First-principles data

B3LYP-D4/C-PCM with no outer waters predicts that the [MoO3(C3H4O3)]²⁻ anion in water (distorted trigonal bipyramidal, singlet, ligand bound by 1 alcohol O and 1 carboxyl O; ligand, in any protonation state: L-lactate) has a bond length from Mo to the ligand's alcohol O of 1.964 Å, a Mo–O(carboxyl) bond length of 2.327 Å and a bond length R(Mo–O_oxo) of 1.748 Å.